Calculated properties

gas-phase ion-pair formation e⁻ + Zn(CH2Ph)Cl → Zn(CH2Ph)⁺ + Cl⁻ + e⁻
functional: B2GP-PLYP-D3(BJ)//ωB97X-D3(BJ)
remark: not checked against measurements
thermochemical threshold at 0 K: 7.62 eV

CH2NH* decomposition to CHNH* + H* on the Si termination of C49-TiSi2(021) in the a < c < b cell setting
functional: harmonic transition-state theory on RPBE//rev-vdW-DF2
remark: the surface itself rearranges
base-10 logarithm of the forward reaction rate constant in s⁻¹ at 200 °C: 4.9
base-10 logarithm of the forward reaction rate constant in s⁻¹ at 300 °C: 6.3
base-10 logarithm of the forward reaction rate constant in s⁻¹ at 400 °C: 7.4

Al(N(CH3)2)2Cl* → Al(N(CH3)2)2* + Cl* on the Al-terminated Al3Ta(110) surface
functional: harmonic transition-state theory on r2SCAN+rVV10//rev-vdW-DF2
remark: the same calculation in rev-vdW-DF2 missed its lab check on barriers
base-10 logarithm of the forward reaction rate constant in s⁻¹ at 200 °C: 5.8
base-10 logarithm of the forward reaction rate constant in s⁻¹ at 300 °C: 7.1
base-10 logarithm of the forward reaction rate constant in s⁻¹ at 400 °C: 8.0
log10 of the reverse rate coefficient in s⁻¹ per surface site at 300 °C, for unit coverages of the reacting species: 12.4
log10 of the probability of reaction per surface impingement from the gas at 300 °C: 0.0

H_i near the interfaces of the HfO2/SiO2/Si(001) stack, 0.2 Å into Si from interface 1, upper Si(001)/SiO2 interface, 2 Si bonds at q = +1, 1 Si bonds at q = -1
functional: DFT-HSE06
remark: one site in one model; this method missed its lab check; includes rebonding
ΔQ = (Σ m_i ΔR_i²)^½ between charge states 0 and -1: 6.0 amu^½ Å

biaxially strained H-covered Si(001)-(2×1), ε = −3.0%, reaction Ge2H6(g) + H* → GeH3* + GeH4(g) (exchange with a surface group; the two bonds swap partners) at a surface Si atom, 2.22 nm² supercell
functional: RPBE//r2SCAN+rVV10
remark: not checked against measurements
reactant adsorption energy (negative if bound): 0.42 eV
energy of reaction between isolated reactants and isolated products: 0.07 eV
product-complex energy relative to the separated reactants (products adsorbed, not yet desorbed): 0.23 eV
energy cost of desorbing the gaseous product from the surface: -0.16 eV

WS2/MoS2/WS2 trilayer with AbA BaB AbA stacking, stacking order: bottom → top, anions: uppercase, in-plane lattices: strained to match
functional: DFT (LDA)
remark: not checked against measurements
lattice constant: 3.127 Å
potential step (top vacuum minus bottom vacuum): 0.0 mV
vertical 2D polarization (up is positive): 0.000 pC/m

an isolated pair of neutral Rb and Lu atoms, lowest electronic state found, relative to the separate atoms
functional: scalar-relativistic ωB97M-V
remark: not checked against measurements
interaction energy at a separation of 0.35 Å: 8959.4 eV
interaction energy at a separation of 0.4 Å: 6113.7 eV
interaction energy at a separation of 0.45 Å: 4311.0 eV
interaction energy at a separation of 0.5 Å: 3100.2 eV
interaction energy at a separation of 0.6 Å: 1625.0 eV
interaction energy at a separation of 0.7 Å: 911.0 eV

In2O3:W (Ia-3, 6.25% of In sites, [W] = 1.9×10²¹ cm⁻³), neutral dopants periodically arranged on sites of symmetry 2 with 6-fold oxygen coordination, undoped lattice constants from r2SCAN, SOC omitted
functional: HSE06 on r2SCAN geometries
remark: not checked against measurements; another form is close in energy, and other methods may prefer it
mean energy of the minority-spin W d level in the conduction band (above the valence band edge): 6.02 eV
bottom of the minority-spin W d level in the conduction band (above the valence band edge): 5.67 eV
top of the minority-spin W d level in the conduction band (above the valence band edge): 6.38 eV
minority-spin W d-level occupancy in the CB: 0.0 %
share on W of the minority-spin W d level in the conduction band: 51 %

short-circuited Ru(0001)/Hf0.5Zr0.5O2(111)/Ru(0001) capacitor with a polar Pca2_1 film, 6 cation planes thick, ordered alloy, hcp Ru strained to fit the film, abrupt single-domain model, polarization counted from cubic fluorite, with Y in place of all the outermost cations and 1/2 O removed for each outermost cation at its top interface, at the bottom electrode
functional: LDA on r2SCAN+rVV10 geometries
remark: the same calculation in r2SCAN+rVV10 missed its lab check; includes any change in the interface's bonding
switching-induced shift of the electron injection barrier (P away from minus toward the electrode): -0.20 eV

the gas-phase ion-pair formation e⁻ + IrClBr3 → IrClBr2⁺ + Br⁻ + e⁻
functional: ωB97M-V//ωB97X-D3(BJ)
remark: not checked against measurements; a ground state's spin is unsure
thermochemical threshold at 0 K: 7.82 eV

wurtzite zinc monoxide in P6_3mc, no. 186, oxygen divacancy (Va_{O}–Va_{O}), charge +1, spin 1/2, about C1 symmetry, nucleus: Zn with 3 O at 1.94 to 1.95 Å, with the most spin
functional: DD-PBE0 on HSE06 geometries
remark: this charge is never the stable one; the isotropic part lacks core polarization
⁶⁷Zn Fermi contact parameter a: 100 MHz
b(⁶⁷Zn) (hyperfine convention A∥ = a + 2b): 6.49 MHz

SiMe3Cl adsorbed on β-Si3N4(0001) with 6.0 F and 6.0 NH per nm², coverage 0.67 per nm², intact
functional: r2SCAN+rVV10
distortion energy of the surface on adsorption: 0.02 eV
adsorbate contribution to the deformation energy: 0.01 eV
adsorbate-surface interaction energy relative to the deformed fragments: -0.49 eV
change in nonlocal dispersion energy on adsorption: -0.29 eV

YPd2Sn in Fm-3m, no. 225, relaxed using the r2SCAN functional
functional: DFT-r2SCAN
remark: the lattice has imaginary phonons at 295 K in one or more functionals
ballistic conductance per unit area across the (001) plane: 0.506 ×10¹⁵ S/m²
ballistic conductance per unit area across the (110) plane: 0.527 ×10¹⁵ S/m²
ballistic conductance per unit area across the (111) plane: 0.539 ×10¹⁵ S/m²

nitrogen incorporated in place of oxygen in an amorphous In-Ga-O network (In-to-Ga ratio of 1 to 1), O site originally coordinated by two Ga at 1.82 and 2.01 Å and two In at 2.16 and 2.20 Å
functional: DFT-r2SCAN
remark: a learned potential made the glass; not checked against measurements, and a related check on crystals missed; the RPA puts such levels lower in energy; one site in one model; includes a lasting rearrangement of the glass
trap depth E_c − E_t (+1/-1): 0.00 eV

unsupported 8-cation-layer (101) slab cleaved from ferroelectric o-HfO2 (Pca21), polar c axis, 3 O replaced with F (2 F per O) on each face of a 36 Å² surface cell
functional: r2SCAN+rVV10
remark: not checked against measurements; it may have no barrier to the lower form; only metastable; the k-mesh can miss a band edge
electron affinity (EA) based on the bulk conduction band edge, on the face with positive polarisation charge: 3.97 eV
bulk-based EA of the negatively polarized surface: 5.56 eV

gaseous FeCp(SiH3)(CO), name: carbonyl(cyclopentadienyl)(silyl)iron
functional: binary-encounter-Bethe (BEB) theory on Hartree-Fock orbitals with an ωB97M-V threshold
remark: not checked against measurements; Hartree-Fock's electronic state may differ from DFT's
electron-impact TICS at 8 eV: 0.0358 Å²
electron-impact TICS at 10 eV: 0.603 Å²
electron-impact TICS at 12 eV: 1.57 Å²
electron-impact TICS at 15 eV: 3.40 Å²
electron-impact TICS at 20 eV: 7.06 Å²
electron-impact TICS at 30 eV: 13.1 Å²

NiAl(110)/O-terminated α-quartz SiO2(0001) coincidence interface with Cl substituted on Ni sites, solute in place of Ni, 0.4 Å away from the interface plane, areal density one solute per 1.74 nm², 15:8 cell matching, rotation angle 30°, SiO2 in-plane strains of 2.9% and 0.8%
functional: DFT-r2SCAN
remark: not checked against measurements; an idealized interface, with no sites tried inside the SiO2; the partner has distorted; the solute relaxes over 1 Å off that site
energy change on moving the solute from a substitutional site in bulk NiAl to the segregation site: -5.57 eV

the gas-phase dissociative electron attachment e⁻ + CH2I → CH2 + I⁻
functional: CCSD(T)//ωB97X-D3(BJ)
remark: not checked against measurements
thermochemical threshold at 0 K: -0.20 eV

the gas-phase reaction PH2(NEtMe) → PH2 + NEtMe
functional: a collision-limit estimate on ωB97M-V//PBE0-D3(BJ)
remark: not checked against measurements
upper-bound log10 k(p→∞) at 200 °C, with k in s⁻¹: -11.6
upper-bound log10 k(p→∞) at 300 °C, with k in s⁻¹: -6.3
upper-bound log10 k(p→∞) at 400 °C, with k in s⁻¹: -2.6

N_O in low-density a-InGaZnO4 (5.24 g/cm³), in place of an O atom that was bonded to Zn at 2.02 and 2.04 Å and In at 2.22 and 2.23 Å, Fermi level at the bottom of the conduction band, with 1/2 N2 and 1/2 O2 as references
functional: HISS
remark: a learned potential made the glass; not checked against measurements, and a related check on crystals missed; a single hole may be bound too weakly; one site in one model
formation energy of the defect in the 0 charge state: 4.96 eV

gaseous SOBr2, name: thionyl bromide
functional: ωB97X-D3(BJ)
distance between S and O: 1.439 Å
central atom–ligand distance d(S–Br): 2.231 Å
angle Br-S-Br: 97 °
angle subtended at S by Br and O: 108 °

wet chemical oxidation of the Ge-Si bond in SiGe (cluster model GeH(GeH3)2-SiH3) by HO2⁻ in water, multistep oxidation in 1 M etchant with 3 extra explicit solvent waters
functional: LC-ωPBE-D3(BJ)/SMD//B3LYP-D4
remark: this method missed its lab check; the vibrations don't confirm a saddle
Gibbs energy at 25 °C of the second transition state, where the germanium–silicon bond breaks, referenced to infinitely separated reactants: 67.4 kJ mol⁻¹

gas-phase dissociation BCl(NMe2) → BCl + NMe2
functional: B2GP-PLYP-D3(BJ)//ωB97X-D3(BJ)
remark: not checked against measurements
bond dissociation energy at 0 K: 3.79 eV

an isolated pair of neutral S and Xe atoms, lowest electronic state found, positive if the Xe end is positive
functional: scalar-relativistic r2SCAN
μ at 2 Å separation: 3.35 D
μ at 2.2 Å separation: 3.71 D
μ at 2.4 Å separation: 3.82 D
μ at 2.6 Å separation: 1.82 D
μ at 2.8 Å separation: 1.54 D
μ at 3 Å separation: 1.21 D

low-cristobalite SiO2 (101) facet terminated by single silanols at 4.9/nm², surface O atom (bonded to Si, and to Mg of the adsorbate; accepting an H bond from O; 0.4 Å below the adsorbate-free surface's top heavy atom) beside the adsorbed product of the step O-H* + MgCp2 → O-Mg(C5H5)* + CpH, areal coverage of 0.61 per square nanometer
functional: r2SCAN on r2SCAN+rVV10 geometries
remark: the product may have lower forms
ground-state partial charge on O from Bader analysis: -1.60 e
Bader charge of O with the core hole (hole charge included): -0.88 e

SiHClI2⁺(g) dissociating from its rearranged geometry to SiHClI(g) and I⁺(g)
functional: ωB97M-V//ωB97X-D3(BJ)
remark: not checked against measurements
D(0 K): 3.97 eV

sinoite (disilicon dinitride oxide), defect pair of a B-on-Si substitution and interstitial H (B_{Si}–H_{i}), charge -1, spin 1/2, about C1 symmetry, nucleus: Si with 1 O at 1.63 Å and 3 N at 1.72 to 1.73 Å, 2.84 Å from the atom with the most spin
functional: DFT-HSE06
remark: this charge is never the stable one; the isotropic part lacks core polarization
²⁹Si A-tensor principal component of least magnitude: -1.27 MHz
²⁹Si principal hyperfine coupling constant (intermediate in magnitude): -1.33 MHz
largest-magnitude principal value of the ²⁹Si hyperfine tensor: -2.85 MHz

initially clean Pt(111) after adsorption of 3.7 O atoms per nm², reaction H2O(g) → O(surface) + H2(g), 0.80 nm² supercell
functional: rev-vdW-DF2//r2SCAN+rVV10
remark: r2SCAN+rVV10 missed its lab check; r2SCAN+rVV10's magnetism here may be an artefact
average reaction energy from zero to this coverage: 1.14 eV

Si36F8O68 model of FSG (SiOF) containing 7 atom % F, reaction Si-F + H2 → Si-H + HF of one molecule with one Si-F bond, for one 1.59 Å bond picked to give a low-energy transition state, where F bonded to 1 Si is displaced from a four-coordinate Si (F at 1.59 Å, O at 1.60, 1.60 and 1.62 Å)
functional: PBE0-D3(BJ) on r2SCAN+rVV10 geometries
remark: barely checked against measurements; the glass is a bond-switching model; probably about 0.2 eV too low, to judge by coupled cluster on molecules
barrier height ΔE‡ relative to the infinitely separated molecule and glass: 2.48 eV
activation energy relative to the molecule's lowest-energy state next to the bond: 2.62 eV

L12 ScIr3 in Pm-3m, no. 221, relaxed using the r2SCAN functional
functional: HSE06 + Boltzmann transport with a constant mean free path
remark: the same calculation in r2SCAN missed its lab check
initial slope dρ_H/dB of the ordinary Hall resistivity at 295 K (negative if electron-like): 0.473 ×10⁻¹⁰ m³/C

rutile TiO2, (100) film at -3% biaxial strain, space group Pnnm, the ideal rutile cell's axes
functional: DFT (LDA)
remark: the same calculation in PBEsol on the r2SCAN+rVV10 structure missed its lab check
ε_∞,aa: 7.50
clamped-ion permittivity along the b axis: 7.06
optical dielectric constant along the c axis: 8.81

4L-MoS2 in the AbA/BaB/AbA/BaB stacking configuration, stacking order: bottom → top, anions: uppercase
functional: HSE06 on r2SCAN+rVV10 geometries
remark: not checked against measurements
atom-averaged electrostatic potential of layer 2 minus that of layer 1 (counting from the bottom): 6.4 mV
atom-averaged electrostatic potential of layer 3 minus that of layer 2 (counting from the bottom): 0.0 mV
atom-averaged electrostatic potential of layer 4 minus that of layer 3 (counting from the bottom): -6.4 mV